Simulation summary

formula	symmetry	case	experiment	method	remark	result
tetragonal MnFeAs	P4/nmm	-	-	r2SCAN with spin–orbit coupling	-	orbital moment μL of Mn for spins parallel to the c axis 0.020 Bohr magnetons; orbital moment μL of Fe for spins parallel to the c axis 0.060 Bohr magnetons; orbital contribution to the Mn magnetic moment with spins oriented along the a axis 0.022 Bohr magnetons; orbital contribution to the Fe magnetic moment with spins oriented along the a axis 0.059 Bohr magnetons
Y₃Al₂Si₂	Immm	-	-	r2SCAN meta-GGA	-	net spin moment 0.00 Bohr magnetons per atom
TiMnAl₂	Cmcm	-	-	r2SCAN with spin–orbit coupling	-	orbital contribution to the Ti magnetic moment with spins oriented along the a axis -0.016 Bohr magnetons; orbital contribution to the Mn magnetic moment with spins oriented along the a axis 0.017 Bohr magnetons; orbital moment μL of Mn for spins parallel to the c axis 0.018 Bohr magnetons
Mn₅Sb	Cmmm	-	-	r2SCAN with spin–orbit coupling	-	magnetocrystalline anisotropy energy per unit volume 0.22 MJ/m³; magnetocrystalline anisotropy energy 0.025 meV per magnetic atom; μ₀H_a 1.4 T; dimensionless magnetic hardness (κ) 1.33; theoretical maximum energy product 30 kJ/m³
LaCeCd2As2O2	P4mm	-	-	r2SCAN meta-GGA	-	E above hull 0.0 meV atom⁻¹
Ba₂OSe	Pmn2₁	La replacing Ba, site 2a at 0 0.07 0, in the growth that favours it most	-	r2SCAN+rVV10 with HSE06 band edges	further charges may be stable	formation energy (charge +1, Fermi level at VBM) -2.05 eV; formation energy (charge 0, Fermi level at VBM) 0.83 eV
Ga₂Se₂S	Cc	-	-	r2SCAN meta-GGA	-	rms displacement u_rms of Ga along [100] at T = 298 K 0.106 angstrom; Ga rms displacement from equilibrium along b, ⟨u_b²⟩^(1/2), at 298 K 0.104 angstrom; root mean square atomic displacement (Ga, ∥ c, 298 K) 0.100 angstrom; rms displacement u_rms of Se along [100] at T = 298 K 0.103 angstrom; Se rms displacement from equilibrium along b, ⟨u_b²⟩^(1/2), at 298 K 0.102 angstrom; root mean square atomic displacement (Se, ∥ c, 298 K) 0.093 angstrom
Zr3Mn2In3	P-62m	-	-	r2SCAN with spin–orbit coupling	-	magnetocrystalline anisotropy energy per unit volume 0.20 MJ/m³; magnetocrystalline anisotropy energy 0.10 meV per magnetic atom; μ₀H_a 1.7 T; dimensionless magnetic hardness (κ) 1.64; theoretical maximum energy product 19 kJ/m³
Ba2AuInTe5	Cmc21	-	-	r2SCAN+rVV10	-	principal EFG component Vzz at the Au site 31.7 ×10²¹ V/m²; EFG asymmetry (Au) 0.14; magnitude of e²qQ/h at the Au site 420 MHz; maximum gold nuclear quadrupole resonance (NQR) frequency 211 MHz
ZrTiAgAu	P4mm	197Au Mössbauer spectrum	-	r2SCAN meta-GGA	-	quadrupole splitting (QS) at the Au site -1.82 mm/s; principal EFG component Vzz at the Au site -17.1 ×10²¹ V/m²; EFG asymmetry (Au) 0.00
LaMnFeP₂	I4̄m2	-	-	r2SCAN meta-GGA	-	θCW -362 K
GeO₂(101̄1) (P3₁21) covered by Lu₂O₃(100) (Ia3̄)	-	-	-	r2SCAN+rVV10	-	separation work 1.71 J/m^2; interfacial dipole shift -1.85 eV
itsiite (Ba₂CaSi₄B₂O₁₄)	-	-	-	r2SCAN meta-GGA	-	rms vibrational amplitude of barium along a single axis at T = 0 K 0.038 angstrom; rms vibrational amplitude of calcium along a single axis at T = 0 K 0.047 angstrom; rms vibrational amplitude of silicon along a single axis at T = 0 K 0.041 angstrom; rms vibrational amplitude of boron along a single axis at T = 0 K 0.050 angstrom; rms vibrational amplitude of oxygen along a single axis at T = 0 K 0.058 angstrom
La₅IrGa₂	Pbam	-	-	r2SCAN meta-GGA	-	principal EFG component Vzz at the Ir site 34.1 ×10²¹ V/m²; EFG asymmetry (Ir) 0.46; magnitude of e²qQ/h at the Ir site 673 MHz; maximum iridium nuclear quadrupole resonance (NQR) frequency 348 MHz
BaPt₂Zn₂	I4/mmm	-	-	r2SCAN meta-GGA	-	principal EFG component Vzz at the Pt site -17.9 ×10²¹ V/m²; EFG asymmetry (Pt) 0.00
glassy germanium-antimony-tellurium (36 at.% Ge, 28 at.% Sb and 36 at.% Te)	-	-	-	r2SCAN with HSE06's shift	a learned potential made the glass; this method failed a lab check: Tauc gap, between like materials	computed Tauc-plot optical bandgap 0.373 eV
Y₃MgFe	C2/m	-	-	r2SCAN meta-GGA	-	mean atoms-in-molecules (AIM) charge on Y 0.89 e; mean atoms-in-molecules (AIM) charge on Mg -0.96 e; mean atoms-in-molecules (AIM) charge on Fe -1.71 e
Ti2IrPt	Cmmm	193Ir Mössbauer spectrum	-	r2SCAN meta-GGA	-	quadrupole splitting (QS) at the Ir site -1.80 mm/s; principal EFG component Vzz at the Ir site -11.6 ×10²¹ V/m²; EFG asymmetry (Ir) 0.18
tetradymite (Bi₂Te₂S)	R3̄m	-	-	HSE06 with spin–orbit coupling	-	Seebeck coefficient S of the undoped material at 600 K -79 uV/K; Seebeck coefficient S of the undoped material at 900 K -48 uV/K
low-temperature monoclinic barium bismuthate	P2₁/c	-	-	HSE06 with spin–orbit coupling	-	undoped Seebeck coefficient along the third-best conducting direction at 300 K -740 uV/K
La₂MgIr₂	C2/c	-	-	r2SCAN meta-GGA	-	principal EFG component Vzz at the Ir site -32.4 ×10²¹ V/m²; EFG asymmetry (Ir) 0.57; magnitude of e²qQ/h at the Ir site 640 MHz; maximum iridium nuclear quadrupole resonance (NQR) frequency 337 MHz
LaO	P63/m	-	-	r2SCAN+rVV10	-	net spin moment 0.00 Bohr magnetons per atom
Ta₂V₃Fe	R3̄m	-	-	r2SCAN meta-GGA	-	mean spins by Hirshfeld partitioning (Fe) 1.48 μB
GaAl₂As₃	Cc	-	-	r2SCAN meta-GGA	-	rms vibrational amplitude of gallium along a single axis at T = 298 K 0.090 angstrom; rms vibrational amplitude of aluminum along a single axis at T = 298 K 0.089 angstrom; rms vibrational amplitude of arsenic along a single axis at T = 298 K 0.083 angstrom
Rb₂HgBr₃Cl	Immm	-	-	r2SCAN+rVV10	-	principal EFG component Vzz at the Hg site -7.43 ×10²¹ V/m²; EFG asymmetry (Hg) 0.18
C14H16N2O3S	Pc	-	-	r2SCAN+rVV10 shifted to the HSE06 gap	-	constringence 7.3
HgSnSe	Cmme	-	-	r2SCAN+rVV10	-	principal EFG component Vzz at the Hg site 17.2 ×10²¹ V/m²; EFG asymmetry (Hg) 0.44; magnitude of e²qQ/h at the Hg site 161 MHz; maximum mercury nuclear quadrupole resonance (NQR) frequency 83.2 MHz
demicheleite-(Cl) (BiSCl)	Pnma	-	-	r2SCAN+rVV10 and r2SCAN	-	m_pol (holes) 1.4 m0
glassy SiN₁.₃₃₃	-	Os replacing Si, mean over sites	-	HSE06 hybrid DFT	this method missed its lab check in oxides; a learned potential made the glass; only 1 of 6 sites gave a value	vertical charge transition level above the VBM, charge +1 to +2 -0.17 eV; vertical CTL (+1 → +2) depth from the CBM 4.65 eV
NaMgAs(001) (P4/nmm) covered by NbAs(001) (I4₁md)	-	-	-	r2SCAN+rVV10	-	shortest interfacial contact distance 2.88 angstrom; interfacial dipole shift 1.44 eV
lithium iodide	Fm3̄m	-	zone-centre TO phonon 141.6 cm⁻¹ (300 K)	DFT-LDA	-	TO phonon frequency at Γ 169 1/cm
Ba₂(BO₃)Br	P3̄m1	Be replacing B, in the growth that favours it most	-	r2SCAN with HSE06 band edges	further charges may be stable	defect formation energy at mid-gap -0.12 eV